At the MACE-MPA-0 (machine-learned potential) level, Hf3WSc2YN8 in C2/m, #12 shows a transverse elastic wave velocity in the polycrystal of 3.832 km s⁻¹ and a θD^el of 546.7 K.